Computed values

Q: What does GGA-PBEsol give for GaFe₂O₄ (Imma)?
A: The lattice constant a is 5.723 Å, the lattice constant b is 5.967 Å, the lattice constant c is 8.423 Å, the density is 5.667 g/cm³, the mean distance to the nearest neighbour is 1.937 Å and the shortest distance from O to its first shell of neighbours is 1.880 Å.

Task: estimate the r2SCAN+D3(BJ) result for AlB₃N₄ (P6̄m2) (at 4 GPa).
Answer: lattice constant a 2.684 Å, lattice constant c 12.48 Å, density 2.461 g/cm³, mean distance to the nearest neighbour 1.550 Å, shortest distance from B to its first shell of neighbours 1.550 Å and longest distance from B to its first shell of neighbours 1.550 Å

Task: estimate the GGA-PBE result for Y3TlZnP4 (P-43m).
Answer: lattice constant a 6.488 Å, density 4.015 g/cm³, mean distance to the nearest neighbour 2.640 Å, shortest distance from Zn to its first shell of neighbours 2.495 Å and longest distance from Zn to its first shell of neighbours 2.495 Å

Q: What does GGA-PBEsol give for Cu₂CaSrO₄ (P4/mmm) (-1% biaxial strain in the (110) plane)?
A: The lattice constant a is 3.848 Å, the lattice constant c is 6.520 Å, the density is 5.484 g/cm³, the mean distance to the nearest neighbour is 2.074 Å, the shortest distance from Sr to its first shell of neighbours is 2.580 Å and the longest distance from Sr to its first shell of neighbours is 2.580 Å.

Task: estimate the GGA-PBEsol result for Co4NiSi10 (I4/mmm) (-2% biaxial strain in the (110) plane).
Answer: lattice constant a 3.773 Å, lattice constant c 26.09 Å, density 5.148 g/cm³, mean distance to the nearest neighbour 2.283 Å, shortest distance from Co to its first shell of neighbours 2.269 Å and longest distance from Co to its first shell of neighbours 2.307 Å

Q: What does GGA-PBEsol give for LiMoSO (R3m)?
A: The lattice constant a is 2.973 Å, the lattice constant c is 18.44 Å, the density is 5.327 g/cm³, the mean distance to the nearest neighbour is 2.134 Å, the shortest distance from O to its first shell of neighbours is 1.975 Å and the longest distance from O to its first shell of neighbours is 2.225 Å.

Task: estimate the rev-vdW-DF2 result for CdSnO₂ (P4mm) (at 1 GPa).
Answer: lattice constant a 3.971 Å, lattice constant c 13.94 Å, density 5.963 g/cm³, mean distance to the nearest neighbour 2.217 Å, shortest distance from Cd to its first shell of neighbours 2.162 Å and longest distance from Cd to its first shell of neighbours 2.258 Å

Task: estimate the GGA-PBE result for hexagonal WSi₂.
Answer: lattice constant a 4.619 Å, lattice constant c 6.651 Å, density 9.732 g/cm³, mean distance to the nearest neighbour 2.581 Å and shortest distance from W to another atom 2.593 Å
When WSi2 (P6222) is measured, a = 4.614, c = 6.414 Å (CrSi2 type, hexagonal, 300 K) and the density is 10.12 g/cm³ (CrSi2 type (C40), X-ray density).

Task: estimate the GGA-PBEsol result for NiCoSi (F4̄3m).
Answer: lattice constant a 5.290 Å, density 6.538 g/cm³ and mean distance to the nearest neighbour 2.291 Å

Q: What does GGA-PBE give for an ultrathin sheet of O₃Br?
A: The lattice constant a is 9.479 Å, the lattice constant b is 11.00 Å and the height between the outermost atoms is 2.421 Å.

Task: estimate the r2SCAN meta-GGA result for chalcopyrite ZnGeP2 (I-42d) (-3% biaxial strain in the (001) plane).
Answer: lattice constant a 5.279 Å, lattice constant c 11.01 Å, density 4.329 g/cm³, mean distance to the nearest neighbour 2.316 Å, shortest distance from P to its first shell of neighbours 2.313 Å and longest distance from P to its first shell of neighbours 2.325 Å
As measured, unstrained ZnGeP2 (chalcopyrite, I-42d) has a = 5.463, c = 10.74 Å (298 K) and a density of 4.17 g/cm³.

Q: What does GGA-PBE give for MoHfN₂ (P6̄m2)?
A: The lattice constant a is 3.005 Å, the lattice constant c is 5.562 Å, the density is 11.55 g/cm³, the mean distance to the nearest neighbour is 2.202 Å, the shortest distance from Hf to its first shell of neighbours is 2.267 Å and the longest distance from Hf to its first shell of neighbours is 2.267 Å.